Within DFT (r2SCAN), the (001) surface of ZrTi2N4 [Cmcm] (terminated by a half layer of ZrN over N) is found to have an outward relaxation of surface N atoms relative to the slab center of 0.04 Å and an outward relaxation of surface Zr atoms relative to the slab center of -0.41 Å.
Within r2SCAN+U, the (10-1) surface of Na4CoO4 [P-1] (terminated by Na over NaO) is found to have an outward relaxation of surface Na atoms relative to the slab center of -0.83 Å.
Within DFT (r2SCAN), the (110) surface of ZrRu3C [Pm-3m] (terminated by a half layer of Ru over ZrRuC) is found to have an outward relaxation of surface Ru atoms relative to the slab center of -0.19 Å.
The (103) surface of CoPd3Cu2 [P4/mmm] (terminated by CoPd3Cu2 over CoPd3Cu2) was studied in DFT (r2SCAN), where its outward relaxation of surface Pd atoms relative to the slab center equals 0.02 Å, its outward relaxation of surface Cu atoms relative to the slab center equals -0.05 Å and its outward relaxation of surface Co atoms relative to the slab center equals -0.15 Å.
The (10-11) surface of Al8C3N4 [R-3m] (ending in Al over N, Al, C, Al, N, Al and C) was studied in DFT (r2SCAN), where its outward relaxation of surface Al atoms relative to the slab center equals -0.32 Å.
The (101) surface of Bi2O3 [P-421c] (ending in Bi over O) was studied in DFT (r2SCAN), where its outward relaxation of surface Bi atoms relative to the slab center equals -0.15 Å.
Within DFT (r2SCAN), the (11-1) surface of pseudowollastonite-type SrGeO3 [C2/c] (ending in O over GeO, O and 2 Sr) is found to have an outward relaxation of surface O atoms relative to the slab center of -0.15 Å.
The (001) surface of Ba3In2O6 [I4/mmm] (terminated by O over Ba) was studied in DFT (r2SCAN), where its outward relaxation of surface O atoms relative to the slab center equals -0.02 Å.
The (201) surface of Pd5Al3 [Pbam] (terminated by PdAl over Pd) was studied in DFT (r2SCAN), where its outward relaxation of surface Al atoms relative to the slab center equals -0.09 Å and its outward relaxation of surface Pd atoms relative to the slab center equals -0.04 Å.
Within DFT (r2SCAN), the (100) surface of arsenopyrite-type RuSbTe (terminated by Te over Ru) is found to have an outward relaxation of surface Te atoms relative to the slab center of -0.10 Å.
The (100) surface of SmTiO3Cl [C2/m] (terminated by O over TiCl) was studied in DFT (r2SCAN), where its outward relaxation of surface O atoms relative to the slab center equals 0.11 Å.
Within DFT (r2SCAN), the (10-1) surface of Ca2Mg2As3 [C2/m] (ending in Mg over CaAs2) is found to have an outward relaxation of surface Mg atoms relative to the slab center of -0.29 Å.